DFT results

formula  symmetry  functional  result
La2Ag2As3  C2/m, monoclinic  HSE06 hybrid DFT  calculated minimum vertical gap between the valence and conduction bands 0.48 eV; calculated band gap including spin-orbit coupling 0.35 eV; calculated Eg^dir (with SOC) 0.46 eV
Ca3Cu4Ga2  C2/m, monoclinic  r2SCAN meta-GGA  CIELAB lightness L* 85; color coordinate a* -5; CIELAB yellow-blue coordinate b* 5; CIELAB chroma C* 7
Cs4AuICl2  I4/mmm, tetragonal  r²SCAN+rVV10  hole effective mass in the ab plane 0.79 m_e; hole effective mass along c 3.3 m_e
TiVMoCo  F-43m, cubic  r2SCAN meta-GGA  bare conduction-electron plasma energy Ep 3.22 eV; ħω of the lowest plasmon 10.57 eV; localized surface plasmon resonance quality factor −ε1/ε2 at 633 nm 0.00; solar-weighted absorptance of an optically thick sample 35 %; VLT (10 nm film) 9 %; mean imaginary part of the interband dielectric function from 800 to 2500 nm 58
Cs2ThI2Br4  I4/mmm  r²SCAN + spin-orbit coupling  valence-band spin splitting 0.00 meV; spin-splitting parameter α of the valence band 0.00 eV Å; CB spin splitting 0.00 meV; spin-splitting parameter α of the conduction band 0.00 eV Å
La5As4Te  Immm, orthorhombic  r²SCAN+rVV10  minimum La–As interatomic distance 3.00 Å; minimum La–Te interatomic distance 3.12 Å
Cu8In3Sn  R3m, rhombohedral  r2SCAN meta-GGA  optical dielectric constant (real part, 633 nm) -16; ε2 at 633 nm 22
Sc2MnSi3  P63/mmc, hexagonal  r2SCAN meta-GGA  optical dielectric constant (real part, 633 nm) 9.4; ε2 at 633 nm 17
Ba2Au3In6  P-62m, hexagonal  r2SCAN meta-GGA  CIELAB lightness L* 79; color coordinate a* 0.00; CIELAB yellow-blue coordinate b* -1; CIELAB chroma C* 1
NbW6Mo5  Immm, orthorhombic  r2SCAN meta-GGA  bulk modulus 288 GPa
CePdBi  F-43m, cubic  r²SCAN+rVV10 shifted to the HSE06 gap  static refractive index n(0) 3.99; high-frequency dielectric constant 15.9; optical constant n at 589 nm 5.39; E_onset (direct absorption, α = 1/μm) 1.11 eV; calculated onset energy in excess of the band gap Eg 0.59 eV; E_onset (direct absorption, α = 10/μm) 1.61 eV
Ac(CN2)F  Cmcm, orthorhombic  r2SCAN meta-GGA  formation energy -1.94 eV atom⁻¹
Ta4NiB  P4/mcc  r2SCAN meta-GGA  intraband plasma frequency 2.62 eV; Fermi-surface rms average of vF 3.02 ×10⁵ m/s; product of electrical resistivity ρ and carrier mean free path λ 23.8 ×10⁻¹⁶ Ω m²; ωp,min 2.29 eV; max. plasma freq. 3.20 eV; product of resistivity and electron mean free path along the most favourable axis 16.9 ×10⁻¹⁶ Ω m²
Sr2CaBN3  P4/mmm, tetragonal  r²SCAN shifted to the HSE06 gap  ordinary index no at 589 nm (E ⊥ c) 2.22; refractive index along the c axis at 589 nm 2.81
LiCa2Pt4Si3  P-4m2, tetragonal  r2SCAN meta-GGA  imaginary part of the dielectric constant due to interband transitions at 3 eV 8.2; imaginary part of the dielectric constant due to interband transitions at 5 eV 6.4
KFeZrS3  Cmcm, orthorhombic  r2SCAN meta-GGA  Fermi-level DOS projected onto Fe 3d orbitals (per eV per Fe atom) 1.06; Fermi-level DOS projected onto Zr 4d orbitals (per eV per Zr atom) 0.19; Fermi-level DOS projected onto S 3p orbitals (per eV per S atom) 0.048